pristine (101) facet of anatase TiO<sub>2</sub>, surface Ti atom (bonded to 5 O, and to I of the adsorbate; 0.6 Å below the adsorbate-free surface's top heavy atom) beside reacted SiH2I2 (split into H2ISi (on O and Ti) and I (on Ti)), 0.86 nm⁻² coverage
functional: HSE06 ΔSCF on r2SCAN+rVV10 geometries
remark: its lab check passed, but had no case like this; other products may be lower; less sure for a transition metal in a compound
E<sub>B</sub>(Ti 2p3/2) − E<sub>B</sub>(substrate Ti 2p3/2): -0.28 eV